Ca2ZnGa4Al3 [P-4m2], neutral Ga vacancy (site 3 of 3), 30-atom cell / DFT-r2SCAN / average outward breathing displacement of the defect's nearest neighbours -0.169 Å / maximum atomic displacement in the host lattice 0.300 Å